Computed values

compound; symmetry; method; result
As3Ga7P3Sb; R3m; PET-MAD-S 1.6 (machine-learned potential); "frequency of the lowest Γ-point optical mode (negative values denote imaginary frequencies) 35.84 cm-1; average lattice thermal conductivity at 300 K 21.28 W/m·K; κ_lat ⊥ c at 300 K 24.14 W/m·K; κL along the c axis at 300 K 15.56 W/m·K; directionally averaged lattice thermal conductivity at 300 K without isotope scattering 21.79 W/m·K"
Li2S3Si; Cc; r2SCAN; "frequency of the lowest Γ-point optical mode (negative values denote imaginary frequencies) 99.39 cm-1; mean clamped-ion dielectric constant 4.048; orientationally averaged refractive index in the long-wavelength limit 2.012"